MnCoSn (P63/mmc): calculated and measured properties

Lattice constant c
- calculated, PBEsol: 5.251 Å
- experiment: 5.36 Å (Ni2In type, 295 K, X-ray powder diffraction)
- experiment: 5.344 Å (Ni2In type, 80 K, X-ray powder diffraction)

Density
- calculated, r²SCAN: 8.56 g/cm³
- calculated, PBEsol: 9.192 g/cm³
- calculated, PBE: 8.69 g/cm³
- experiment: 9.17 g/cm³ (Ni2In type, 295 K, X-ray density, X-ray powder diffraction)

Net moment
- calculated, PBEsol: 1.135 μB/atom
- calculated, optB86b-vdW: 1.133 μB/atom
- calculated, r²SCAN: 1.513 μB/atom
- calculated, PBE: 1.157 μB/atom
- calculated, SCAN: 1.466 μB/atom
- calculated, LDA: 1.07 μB/atom
- experiment: 0.7 μB (saturation moment per atom, Ni2In type)

Lattice constant a
- calculated, PBEsol: 4.299 Å
- experiment: 4.258 Å (Ni2In type, 295 K, X-ray powder diffraction)